First-principles data

crystal & space group & functional & shear modulus [GPa] & Young's modulus [GPa] \\
\hline
Br2ClGd & C2/m, #12 & r2SCAN+rVV10 & 5 & 14 \\
AgMgInSe3 & P-4 & r2SCAN+rVV10 & 14 & 38 \\